Calculated properties

Formula, Symmetry, Case, Functional, Result
Ge₃Si₃N₈, No. 174, +0.8% equibiaxial strain in (0001), PET-OMat-S (machine-learned potential), E_strain 1.989 meV per atom; mean in-plane normal stress in the tension-positive convention 3.466 GPa
InGaAsSb, No. 25, +1.2% equibiaxial strain in (100), PET-MAD-S 1.6 (machine-learned potential), E_strain 2.586 meV per atom; mean in-plane normal stress in the tension-positive convention 1.211 GPa
WNb3S8, P-6m2, +2% biaxial strain in the (0001) plane, PBE+D3(BJ), E_strain 10.69 meV per atom; mean in-plane normal stress in the tension-positive convention 4.763 GPa
Li₃Co₂NiO₆, No. 12, +1.6% equibiaxial strain in (001), PET-OMat-S (machine-learned potential), E_strain 3.011 meV per atom; mean in-plane normal stress in the tension-positive convention 3.623 GPa
FePtNi₆, No. 25, +1% equibiaxial strain in (001), PET-OMat-S (machine-learned potential), E_strain 2.302 meV per atom; mean in-plane normal stress in the tension-positive convention 3.144 GPa
NaAuTe, No. 194, "under uniaxial strain of +1% in the [0001] direction, other dimensions fixed", vdW-DF, E_strain 0.329 meV per atom; axial stress under uniaxial loading (tensile positive) 0.334 GPa
tetragonal PbTiO3, P4mm, +1.6% biaxial strain in the (001) plane, PET-MAD-S 1.6 (machine-learned potential), E_strain 2.984 meV per atom; mean in-plane normal stress in the tension-positive convention 2.220 GPa
AlB5N6, Cm, -2.4% biaxial strain in the (100) plane, PET-MAD-S 1.6 (machine-learned potential), E_strain 19.06 meV per atom; mean in-plane normal stress in the tension-positive convention -19.91 GPa
SrBaRhO₄, No. 107, -2.4% equibiaxial strain in (001), PBEsol, E_strain 17.48 meV per atom; mean in-plane normal stress in the tension-positive convention -8.257 GPa
TlSe-type InGaSe₂, -, -3% equibiaxial strain in (100), PET-OMAD-S (machine-learned potential), E_strain 10.08 meV per atom; mean in-plane normal stress in the tension-positive convention -2.334 GPa
Hg₄Te₃Se, No. 215, -0.8% uniaxial strain parallel to [110], LDA, E_strain 0.207 meV per atom; axial stress under uniaxial loading (tensile positive) -0.284 GPa
NiCu₃, No. 166, +0.5% equibiaxial strain in (0001), CHGNet 0.3.0 (machine-learned potential), E_strain 0.503 meV per atom; mean in-plane normal stress in the tension-positive convention 1.407 GPa
W2Mo2SSe7, Cm, "+1.5% biaxial strain in the (100) plane, other dimensions held", CHGNet 0.3.0+D3(BJ) (machine-learned potential), E_strain 6.838 meV per atom; mean in-plane normal stress in the tension-positive convention 3.437 GPa
GaAlN₂, No. 156, +2% uniaxial strain parallel to [0001], CHGNet 0.3.0 (machine-learned potential), E_strain 3.237 meV per atom; axial stress under uniaxial loading (tensile positive) 4.600 GPa
YSc₂InN₄, No. 25, +2% equibiaxial strain in (001), PET-OMAD-S (machine-learned potential), E_strain 11.42 meV per atom; mean in-plane normal stress in the tension-positive convention 7.257 GPa
WS₂, -, "nanosheet, in-plane strain: +1.5%, biaxial", GFN1-xTB (tight binding), "E_strain 5.667 meV per atom; average in-plane stress σ2D (+ tensile, − compressive) 1.978 N/m"
Pb₄SSeTe₂, No. 25, +1.6% biaxial (010) strain at constant perpendicular cell length, GFN1-xTB (tight binding), E_strain 9.358 meV per atom; mean in-plane normal stress in the tension-positive convention 3.147 GPa
Fe₂PtNi₉, No. 123, -1% uniaxial strain parallel to [100], PET-OMat-S (machine-learned potential), E_strain 0.526 meV per atom; axial stress under uniaxial loading (tensile positive) -1.468 GPa
AlB3N4, P-43m, +1.5% uniaxial strain along [111], SevenNet-0 (machine-learned potential), E_strain 2.614 meV per atom; axial stress under uniaxial loading (tensile positive) 7.864 GPa
NiFe, No. 69, +2% uniaxial strain parallel to [100], SevenNet-0 (machine-learned potential), E_strain 1.646 meV per atom; axial stress under uniaxial loading (tensile positive) 2.235 GPa
HfZrSe₂Te₂, -, "nanosheet, in-plane strain: +2.4%, biaxial", PET-OMat-S (machine-learned potential), "E_strain 9.541 meV per atom; average in-plane stress σ2D (+ tensile, − compressive) 1.427 N/m"
GeC, -, "nanosheet, εxx = +1.6%, other strain components zero, x ∥ shortest lattice vector", PBE+D3, E_strain 5.551 meV per atom; 2D uniaxial stress σ (positive in tension) 2.412 N/m
Pb₂ZrSnO₆, No. 160, -1.6% equibiaxial strain in (0001), MACE-MPA-0 (machine-learned potential), E_strain 6.050 meV per atom; mean in-plane normal stress in the tension-positive convention -4.154 GPa
MgSiO₃, No. 155, -2.4% uniaxial strain parallel to [11̄00], MACE-MPA-0+D3(BJ) (machine-learned potential), E_strain 4.985 meV per atom; axial stress under uniaxial loading (tensile positive) -7.758 GPa